Crystal & Symmetry & System & Method & Remark & Result \\
\hline
SO2 on O-precovered Ir(111) (quarter monolayer, fcc hollows, 2×2 periodicity) & - & molecularly adsorbed at 0.98 per nm² & rev-vdW-DF2 & not checked against measurements; a bond of the surface opens & adsorption energy E_ads (negative = exothermic) -1.50 eV \\
clean Rh(111) surface & - & C atom (in C2H5S; bonded to 2 H, C and S) of reacted EtSH (split into C2H5S (on Rh) and H (on Rh)), at a coverage of 1.01/nm² & PBEsol ΔSCF on r2SCAN+rVV10 geometries & not checked against measurements; other products may be lower & core-level C 1s binding-energy shift (relative to C bonded to 2 H, C and S in gaseous EtSH, after adding the adsorbate-free surface's work function) -1.38 eV \\
NZr & #225 & Zn interstitial defect (Zn_i) & optB86b-vdW on r2SCAN geometries & not checked against measurements; it pushes an atom of N off its site & E_sol(Zn) vs. bulk Zn 8.00 eV \\
glassy Ga2O3 & - & O atom (bonded to 3 Ga; 2.46 Å from the defect) at interstitial H (charge -1; as H on metal; nearest metals Ga at 1.6 Å, Ga at 2.5 Å, Ga at 2.6 Å, Ga at 2.8 Å and Ga at 3.7 Å) & LAK on r2SCAN geometries & such values missed their lab check; a learned potential made the glass; usually not the lowest form at this charge; includes a lasting rearrangement of the glass & ¹⁷O quadrupole coupling constant (C_Q) 4.85 MHz \\
Si36N22C28H54 model of a-SiCN:H at 39 at% H & - & reaction Si-N + HBr → Si-Br + H-N of one molecule with one Si-N bond, at one 1.77 Å bond picked for a low transition state, with the attacked Si bonded to 1 H, 1 N and 2 C, and the leaving N to 1 H and 2 Si at angles of 114° and 121° to the bond & r2SCAN on r2SCAN+rVV10 geometries & the same calculation in r2SCAN+rVV10 missed its lab check on reaction energies; the glass is a bond-switching model & product-state energy with the free molecule plus empty glass as the zero of energy (negative = more stable) -1.37 eV \\
aqueous reaction Si(NHSiH3)2F-NHSiH3 + HF + CH3COOH (Si–N cleavage, silicon nitride cluster model) & - & associative reaction path, 1 M etchant as a preformed complex, 3 added explicit waters & ωB97M-V/SMD//B3LYP-D4 & this method missed its lab check; in ωB97M-V/SMD it lies below a neighboring minimum, so is no barrier from that side & free energy of the hydrogen-transfer transition state TS2 with respect to the isolated reactants at 25 °C 17.7 kJ mol⁻¹ \\
elementary step TaCl2* + * → TaCl* + Cl* on Al3Ta(110) with Al termination & - & - & rev-vdW-DF2 & this method puts whole depositions too far uphill & ΔE_rxn (species adsorbed separately) 0.41 eV \\
one Sn atom on free-standing graphene with a divacancy & - & - & r2SCAN+rVV10 & not checked against measurements; the highest hop lies on one face, not in the crossing; leaving the opening costs more & penetration barrier through the sheet from the most stable site 2.18 eV \\